[v2-sregTM] NbVMn2 (P4/mmm): average DOS within approximately ±0.4 eV of the Fermi level = 0.458 states/eV per atom
[r2SCAN] SrPt4Ga2Al (R-3m): cell length a = 4.285 Å, unit cell dimension c = 27.48 Å
[PBEsol] EuGa4 (I4/mmm), (100) surface plane, thickness t = 6.5 Å: electron work function = 4.11 eV
[PBEsol] In3AlPAs3 (Pmm2) (remark: doubtful: the gap is so narrow that the bands may be inverted): harmonic average of the effective mass of holes over crystal directions = 0.060 mₑ
[HSE06] Al6As5Sb (Pmm2), neutral Al-on-Sb antisite defect (Al_Sb), supercell size: 72 atoms (remark: doubtful: a hybrid seldom loses a moment, so this one has probably kept a false state from its start): computed largest gap near EF = 0.376 eV, net spin magnetization integrated over the cell = 0.000 Bohr magnetons, largest single-site spin moment (m_max) = 0.000 Bohr magnetons
[r2SCAN] MnFe3Co3Pt (P4mm) (remark: not the ground state): average DOS within approximately ±0.4 eV of the Fermi level = 0.782 states/eV per atom, spin polarization near the Fermi level = -59.40 %, largest single-site spin moment (m_max) = 3.491 Bohr magnetons
[BEEF-vdW] Mo5Ag (C2/m), (110) surface plane, thickness t = 7.7 Å: electron work function = 4.16 eV
[PET-OMAD-S (machine-learned potential)] ZrTaAu8 (Cmmm): bulk modulus B0 = 161 GPa